Formula  Space group  Functional  Result
La$_3$Ni$_4$Cu$_2$  C2/m  r2SCAN meta-GGA  distance between the nearest nickel and copper atoms 2.43 angstrom; distance between the nearest lanthanum and nickel atoms 2.68 angstrom
HgNbCl$_4$  P4/mcc  r2SCAN+rVV10  distance between the nearest niobium and chlorine atoms 2.55 angstrom; minimum Hg–Hg interatomic distance 2.86 angstrom